Computed values

Compound; Space group; Case; Method; Strain-induced change in total energy [meV/atom]; Average in-plane stress (σ_xx + σ_yy)/2 (tensile > 0) [GPa]
CaAl2Si2; P-3m1; +3% biaxial strain parallel to (0001); SevenNet-0 (machine-learned potential); 8.210; 2.033
WMoS4; P-6m2; +3% biaxial strain in the (0001) plane, other dimensions held; PBE+D3(BJ); 26.56; 7.910